Crystal & Symmetry & observed & Theory & Remark & Formation energy [eV/atom] \\
\hline
BiF3 & Cmcm & BiF3 (phase not stated): formation enthalpy = -900 kJ/mol (298 K) & r2SCAN & - & -2.60 \\
AlZn & No. 123 & - & LDA & doubtful: it includes the strain energy of another functional's geometry & 0.03 \\
Cl4Cs2Mg & No. 139 & - & LAK & doubtful: it includes the strain energy of another functional's geometry & -2.33 \\
Rb2KCu3AsP & R3m & - & MS1 & - & -0.28 \\
BaAu3Si & I4mm & - & PET-OMat-S (machine-learned potential) & - & -0.55 \\
BaS3 & No. 41 & - & r²SCAN+SOC & - & -1.28 \\
AuBr4IK2 & No. 12 & - & r2SCAN & - & -1.18 \\
HfSe2Te2Zr & No. 6 & - & rVV10 & - & -1.04 \\
HfZrMo2O10 & P-1 & - & r2SCAN & - & -2.72 \\
Ca3Ge4Zn2 & No. 12 & - & WC & doubtful: it includes the strain energy of another functional's geometry & -0.55 \\
Cu2LaZn4 & No. 139 & - & PBEsol & - & -0.20 \\
Al6TaV & No. 123 & - & mBEEF & - & -0.34 \\
CdHgMgTe4Zn & No. 82 & - & LDA & doubtful: it includes the strain energy of another functional's geometry & -0.43 \\
ScNiGa2 & Cmcm & - & SevenNet-l3i5 (machine-learned potential) & - & -0.65 \\
TiSn4Se10 & C2/m & - & r2SCAN & doubtful: it includes the strain energy of another functional's geometry & -0.57 \\
NbRh & No. 11 & - & PBEsol & - & -0.42 \\
Ac4Cl16Cs3K & No. 166 & - & PET-MAD-S 1.6 (machine-learned potential) & - & -2.57 \\
Ag16Bi3Ca4Sb & No. 215 & - & HSE06 & - & -0.26 \\
C4HfMoNb2 & No. 12 & - & BEEF-vdW & doubtful: it includes the strain energy of another functional's geometry & -0.53 \\
Bi4GaSi3Sn4 & No. 8 & - & HSE06 & - & 0.34 \\
VMo3Ru12 & Imm2 & - & HSE06 & doubtful: it includes the strain energy of another functional's geometry & -0.08 \\
Ga2Ru3V3 & No. 160 & - & PBEsol & - & -0.37 \\
Ba3Mg3Au6Zn2Cd & C2 & - & r2SCAN & - & -0.61 \\
ScMoB2 & Amm2 & - & rev-vdW-DF2 & doubtful: it includes the strain energy of another functional's geometry & -0.63 \\